Calculated properties

formula & symmetry & case & method & remark & segregation energy at the site closest to the fault plane (negative = bound) [eV] \\
\hline
GaSb & F$\bar{4}$3m, cubic & Bi substituting for Sb at the (110) antiphase boundary, charge 0 & PBEsol on rescaled r2SCAN geometries (VASP) & not checked against measurements & -0.061 \\
Os & P6$_3$/mmc, hexagonal & Mo solute atom at an Os lattice site near the I2 SF on (0001) & PBEsol on r2SCAN geometries & not checked against measurements; the reference site may not be converged & -0.022 \\
Cu & Fm$\bar{3}$m, cubic & Si replacing Cu at the peak of the γ-surface path for a 1/6[11$\bar{2}$] displacement on (111) & PBEsol on r2SCAN geometries & not checked against measurements & -0.069 \\
AlAs & F$\bar{4}$3m, cubic & Sc_Al at the (111) intrinsic stacking fault, charge 0 & PBEsol on r2SCAN geometries & not checked against measurements & -0.074 \\